| formula | method | remark | formation energy relative to CH4(g), H2O(g) and H2(g) [eV] |
|---|---|---|---|
| CHCHCCHO adsorbed on Rh(100) | r2SCAN+rVV10//rev-vdW-DF2 | the same calculation in rev-vdW-DF2 missed its lab check | 3.67 |